According to B2GP-PLYP-D3(BJ)//ωB97X-D3(BJ), the gas-phase dissociative electron attachment e⁻ + InMeF(dmp) → InMeF + dmp⁻ (dmp: 3-dimethylaminopropyl) (remark: not checked against measurements) has a minimum energy thermochemically required for the reaction at 0 K of 3.43 eV.

At the harmonic transition-state theory on optB88-vdW//rev-vdW-DF2 level, the reaction Ru(dmbd)(CO)3* → Ru(CO)3* + dmbd* on Ru(0001) precovered with 7.5 O per nm² (1.59 nm² cell, dmbd: 2,3-dimethylbutadiene) (remark: the same calculation in rev-vdW-DF2 missed its lab check on clean surfaces' barriers; a lower path may have been missed; only an estimate, as no saddle converged; may be too fast, as any rise to the separated fragments isn't counted) shows a log10 of the probability of reaction per impinging gas molecule at 300 °C, provided the layer does not block it of 0.0.